Formula; Space group; System; Theory; Result
Ga2AlN3; P3m1, trigonal; -1% uniaxial strain along [11-20]; PET-OMat-S (machine-learned potential); "energy relative to the unstrained cell 1.024 meV/atom; uniaxial stress, positive in tension -2.975 GPa"
anatase (titanium dioxide); -; -1.5% biaxial strain in the (001) plane; DFT (r2SCAN); "energy relative to the unstrained cell 4.761 meV/atom; mean in-plane stress, positive in tension -4.410 GPa"
Pb3SSe2; C2/m, monoclinic; +1.2% biaxial strain in the (001) plane; DFT (LDA); "energy relative to the unstrained cell 2.000 meV/atom; mean in-plane stress, positive in tension 1.010 GPa"
Pb4HfZrSn2O12; Amm2, orthorhombic; -1% biaxial strain in the (100) plane; PET-OMAD-S (machine-learned potential); "energy relative to the unstrained cell 2.451 meV/atom; mean in-plane stress, positive in tension -2.885 GPa"
GeSi2; I-4m2, tetragonal; +0.5% biaxial strain in the (001) plane; GFN1-xTB (tight binding); "energy relative to the unstrained cell 0.430 meV/atom; mean in-plane stress, positive in tension 0.600 GPa"
Tl2CdGeTe4; I-42m, tetragonal; +2% uniaxial strain along [001], other dimensions held; DFT (PBE); "energy relative to the unstrained cell 1.956 meV/atom; uniaxial stress, positive in tension 0.916 GPa"
Cd2HgZnS4; P3m1, trigonal; -3% uniaxial strain along [11-20], other dimensions held; SevenNet-l3i5 (machine-learned potential); "energy relative to the unstrained cell 5.332 meV/atom; uniaxial stress, positive in tension -2.329 GPa"
Co3Pd4Ni3; Cm, monoclinic; -0.8% uniaxial strain along [100]; PET-OMat-S (machine-learned potential); "energy relative to the unstrained cell 0.280 meV/atom; uniaxial stress, positive in tension -0.857 GPa"